{"compound": "hydroxylated α-cristobalite SiO2(101) with 4.9 single silanols per nm²", "system": "reaction O-BCl2* + NH3 → O-BCl(NH2)* + HCl (co-reactant's ligand exchange; following O-H* + BCl3 → O-BCl2* + HCl; the grafted B is bonded to one O of the surface), cell cross-section 1.63 nm² parallel to the surface", "method": "r²SCAN+rVV10", "Bader charge of the reacting B atom at the transition state [e]": 2.31, "Bader charge of the reacting Cl atom at the transition state [e]": -0.74, "Bader charge of the reacting N atom at the transition state [e]": -1.41, "Bader charge of the reacting H atom at the transition state [e]": 0.51}
{"compound": "bare Mo(110)", "system": "reaction F* + BF2* → BF3 (ligand's removal by a reducing agent's fragment; following BF3 → BF2* + F*; the grafted B is bonded to two Mo of the surface), 1.12 nm² cell", "method": "r²SCAN+rVV10", "Bader charge of the reacting B atom at the transition state [e]": 1.42}
{"compound": "amorphous HfO2 with 6.7 OH per nm²", "system": "reaction O-H* + BCl3 → O-BCl2* + HCl, 1.19 nm² cell", "method": "r²SCAN+rVV10", "remark": "one patch of a glass that a learned potential made; the saddle covers only an earlier part of the step", "Bader charge of the reacting B atom at the transition state [e]": 2.17, "Bader charge of the reacting Cl atom at the transition state [e]": -0.70}
{"compound": "bare Ru(0001)", "system": "reaction BH3 → BH2* + H* (dissociative adsorption), 1.01 nm² cell", "method": "r²SCAN+rVV10", "Bader charge of the reacting B atom at the transition state [e]": 0.81, "Bader charge of the reacting H atom at the transition state [e]": -0.15}